Computed values

a single Sr adatom on suspended graphene containing a H-passivated divacancy, one H on each of its 4 edge atoms (at the top of the penetration barrier) was studied in r²SCAN+rVV10, where its distance from the sheet's mid-plane equals 0.00 Å, its Bader charge of Sr equals 1.53 e, its shortest Sr-H distance equals 2.33 Å, its shortest Sr-C distance equals 2.43 Å and its deformation energy of the sheet equals 3.99 eV.
the gas-phase dissociative ionization e⁻ + PCl2(OEt) → PCl(OEt) + Cl⁺ + 2 e⁻ was studied in B2GP-PLYP-D3(BJ)//ωB97X-D3(BJ) (remark: not checked against measurements), where its thermochemical threshold energy at 0 K equals 16.39 eV.
Within RPBE//rev-vdW-DF2, CH3CH2CH2 on Co/Si-terminated CoSi(100) (remark: the same calculation in rev-vdW-DF2 missed its lab check) is found to have a formation energy (against CH4(g) and H2(g)) of 2.30 eV.
the gas-phase reaction ZrF4(py) → ZrF4 + pyridine (py: pyridine) was studied in PBE0-D3(BJ) (remark: not checked against measurements), where its bond dissociation enthalpy at 298 K equals 96.9 kJ/mol and its reaction entropy at 298 K and 1 bar equals 145 J/(mol K).
The etch step *Hf + *OH + HBr(g) → *Hf-Br + H2O(g) (HBr turning OH into H2O) on aminated monoclinic HfO2(001) surface carrying 3.8 μ-NH2 and 3.8 μ-OH groups per nm² (surface area of 1.06 nm² per cell) was studied in ωB97M-V//r²SCAN+rVV10 (remark: not checked against measurements; other bonds change too; the surface is metastable, as it has a lower form), where its reaction energy (from the separated reactants to the separated products) equals 0.79 eV, its reaction energy (from the separated reactants to the adsorbed products, before desorption) equals -1.56 eV and its desorption energy of the gaseous product equals 2.35 eV.
An In atom (neighbours O at 2.03, 2.09, 2.13, 2.19 and 2.30 Å; nearest metal Ga at 2.83 Å; 2.17 Å from the defect) at an O vacancy (charge +2; the missing O was bonded to 1 In and 2 Ga; nearest metals In at 2.2 Å, Ga at 2.7 Å, Ga at 2.8 Å, In at 3.3 Å and Ga at 3.5 Å) in amorphous indium gallium zinc oxide with an atomic ratio of In:Ga:Zn = 1:4:1 was studied in r²SCAN ΔSCF (remark: not checked against measurements; a learned potential made the glass; without the cell's charged background, about 0.2 eV higher per unit of positive charge), where its core-level In 3d binding-energy shift (relative to its element's mean in the defect-free film) equals 0.40 eV.
the reaction AlH3Cl* → AlH3* + Cl* on Al-terminated γ-TiAl(110) was studied in optB88-vdW//rev-vdW-DF2 (remark: this method puts whole depositions too far uphill; a bond is so stretched that an adsorbate may be little more than its pieces), where its reaction energy (each species adsorbed separately) equals 0.62 eV.
wurtzite-type AlN with magnesium substituted on 16.7% and zirconium on 16.7% of the cation sites ((0001) layer biaxially strained by -3%, one Al32Mg8Zr8N48 quasirandom cell, no configurational averaging) was studied in r²SCAN+rVV10, where its mean Bader charge of Al equals 2.50 e, its mean Bader charge of Mg equals 1.69 e, its mean Bader charge of Zr equals 2.27 e and its mean Bader charge of N equals -2.32 e.
Within r²SCAN, substitutional As on the O site in anatase TiO2 is found to have a distance from the As atom to its nearest neighbour, O (charge +7) of 1.73 Å, a displacement of the As atom from the lattice site (charge +7) of 1.88 Å, a distance from the As atom to its nearest neighbour, O (charge +5) of 1.79 Å, a displacement of the As atom from the lattice site (charge +5) of 2.15 Å, a distance from the As atom to its nearest neighbour, Ti (charge -1) of 2.32 Å and a displacement of the As atom from the lattice site (charge -1) of 0.87 Å.
Within ωB97M-V//r²SCAN+rVV10, the reaction Hf(CH3)* + 3 F* → HfF3(CH3)(g) at the added Hf atom (originally bonded to 6 F) on HfF4(100) with one added HfF4 unit (surface area of 1.52 nm² per cell) (remark: not checked against measurements) is found to have a desorption energy of the etch product of 2.07 eV.
Substitutional Pt on the Si site in alpha-quartz SiO2 (spin-polarized, total moment 2 μB at charge state 0 and 1 μB at charge state -1) was studied in r²SCAN + one-dimensional multiphonon theory with HSE06 coupling (remark: one vibration describes it poorly; other routes probably dominate; such values missed their lab check badly, and real capture can be far faster), where its direct multiphonon capture cross-section at 300 K (hole capture at charge -1) equals 1.2e-21 cm².
A Zn atom (bonded to 4 O at 1.88 to 2.07 Å) in amorphous In-Zn oxide (In:Zn = 1:2) (defect-free, quenched sample 2) was studied in r²SCAN (remark: such values missed their lab check; a learned potential made the glass), where its quadrupole coupling C_Q of ⁶⁷Zn equals -31.8 MHz and its field-gradient asymmetry η equals 0.32.